Calculated properties

r2SCAN meta-GGA predicts that ThHfO4 (P2/c) has an optical permittivity ε_opt of 4.41, a frequency of the lowest Γ-point optical mode of 104 cm-1 and a frequency of the highest optical mode at the Γ point (LO–TO splitting included) of 704 cm-1. r2SCAN meta-GGA gives Be4TiN4 (P2/c) (nonmagnetic calculation) a computed VBM–CBM gap of 1.59 eV. DFT (PBEsol) predicts that Ta3NbSi2 (Cmmm) has a ΔEf of -0.61 eV atom⁻¹. r2SCAN meta-GGA predicts that Na2Sr(O2)2 (I-42d) has a magnetic moment per atom of 0.00 Bohr magnetons per atom. r2SCAN+rVV10 predicts that Mg3GeTe (P4/nmm) has a ΔEf of -0.57 eV atom⁻¹. r2SCAN meta-GGA predicts that the (1 1 0) surface plane of LiRhAl2 (Cmme) has an electron work function of 3.34 eV. DFT-LDA gives Pd7In (Fm-3m) a shear modulus of elasticity of 56 GPa and a Young's modulus of 154 GPa. r2SCAN meta-GGA gives Ba2AlNbO6 (Fm-3m) a crystal density of 6.42 g/cm³, an energy relative to competing phases of 10 meV per atom and a cohesive energy of 6.34 eV atom⁻¹. r2SCAN meta-GGA predicts that LaThGe2 (Cmcm) has a crystal density of 7.61 g/cm³, an energy relative to competing phases of 45 meV per atom, a cohesive energy of 5.29 eV atom⁻¹ and an electronic DOS g(EF) of 0.43 per eV per atom. r2SCAN meta-GGA predicts that Ti6C5O (P4/mmm) has a crystal density of 4.99 g/cm³, an energy relative to competing phases of 45 meV per atom, a cohesive energy of 7.05 eV atom⁻¹ and an electronic DOS g(EF) of 0.22 per eV per atom. r2SCAN meta-GGA gives Mg3Ag5 (Cmmm) a magnetic moment per atom of 0.00 Bohr magnetons per atom. r2SCAN meta-GGA predicts that TlRhO3 (Pnma) has an atomic volume of 11.7 Å3/atom. HSE06 hybrid DFT predicts that NaTl8YTe6 (I4/m) has a computed smallest direct band-gap energy Eg,dir of 1.04 eV and a computed Eg^SOC of 0.42 eV. r2SCAN+rVV10 gives the (1 1 0) surface plane of Li3Al5Te8 (P1) (remark: may be polar) an E_surf of 0.49 J m⁻². an estimate of Ce³⁺'s light (r2SCAN+U ΔSCF and a learned potential's force constants, scaled to measurement) gives Y3AlO6 (Cmc21) an estimated photon energy of 5d → 4f emission from trivalent cerium of 2.66 eV. HSE06 hybrid DFT gives Te20O41 (P1) a computed VBM–CBM gap of 4.23 eV. HSE06 hybrid DFT predicts that LiNiCuSi (F-43m) has a computed VBM–CBM gap of 0.00 eV. r2SCAN meta-GGA gives RaMn4FeGe2Sb (P4/mmm) a crystal density of 6.90 g/cm³, an energy relative to competing phases of 68 meV per atom, a cohesive energy of 3.57 eV atom⁻¹ and an electronic DOS g(EF) of 0.20 per eV per atom. r2SCAN meta-GGA gives MgSc2Se4 (P6122) an atomic volume of 23.3 Å3/atom. r2SCAN meta-GGA predicts that YAl4N5 (P63mc) has a crystal density of 3.86 g/cm³, an energy relative to competing phases of 181 meV per atom and a cohesive energy of 5.76 eV atom⁻¹. r2SCAN+rVV10 gives MgCd2BeS4 (Pc) a compression modulus of 70 GPa. r2SCANh predicts that Ag23CdTcSb7O32 (C2) has an atomic volume of 13.7 Å3/atom. r2SCAN meta-GGA predicts that Tl2Ca4Te5 (P-3m1) has a ΔEf of -1.49 eV atom⁻¹. r2SCAN meta-GGA predicts that AuNb29N50 (Amm2) has a magnetic moment per atom of 0.00 Bohr magnetons per atom. r2SCAN+rVV10 gives LiB38N38 (P-3) (remark: the magnetic order is undecided) a magnetic moment per atom of 0.01 Bohr magnetons per atom. r2SCAN meta-GGA gives CaTe2O5 (P21/c) a crystal density of 4.56 g/cm³, an energy relative to competing phases of -15 meV per atom and a cohesive energy of 4.36 eV atom⁻¹. r2SCAN meta-GGA predicts that the (11-20) surface of Be4Si3BC3N (P3m1) has an E_surf of 2.34 J m⁻². PET-MAD corrected by r2SCAN+U, by classical dynamics predicts that Ba2In2O5 (Pnma) (remark: from a line fitted to a curved Arrhenius plot) has an Ea for O diffusion (2% O-site vacancies, DFT-corrected MLIP-MD) of 0.63 eV. r2SCAN meta-GGA predicts that the (1 3 0) surface plane of Hf4ZnN2 (Cmcm) has an E_surf of 1.87 J m⁻². r2SCAN meta-GGA predicts that Ca2C3 (C2/m) has an atomic volume of 14.6 Å3/atom. r2SCAN meta-GGA predicts that the (3 3 1) surface plane of TaMnCo2 (Fm-3m) has an electron work function of 4.46 eV. r2SCAN meta-GGA predicts that ScVO4 (Cmcm) has a crystal density of 3.40 g/cm³, an energy relative to competing phases of 13 meV per atom and a cohesive energy of 6.47 eV atom⁻¹. Measurements on ScVO4 (I41/amd) find a density of 3600 kg/m³.